First-principles data

RPBE run on grain-boundary diffusion of V along the (10-12)[1-210] symmetric tilt boundary of hcp Ru (remark: the same calculation in r2SCAN missed its lab check) finished: activation energy for migration of the V–vacancy pair on Ru sites along [1-210] = 2.15 eV, activation energy for migration of the V–vacancy pair on Ru sites along [10-1-1] = 2.39 eV, energy barrier for V interstitial or interstitialcy migration along [1-210] = 0.46 eV